Simulation summary

Compound & Case & Functional & Remark & Principal component of A(¹⁷⁷Hf) with the smallest absolute value [MHz] & Hafnium-177 hyperfine interaction tensor eigenvalue with the middle absolute value [MHz] & Hafnium-177 hyperfine interaction tensor eigenvalue farthest from zero [MHz] \\
\hline
baddeleyite-type HfO2 & F-F pair (F_O–F_i), charge -1, spin 1/2, on the O site with 3 Hf at a mean 2.08 Å, about C1 symmetry, nucleus: Hf with 7 O at 2.04 to 2.21 Å, 4.06 Å from the atom with the most spin & hybrid DFT (HSE06) & hardly checked against measurements for such a metal; the orbital term is left out, and may be large; the isotropic part lacks core polarization & 19.8 & 21.6 & 22.6 \\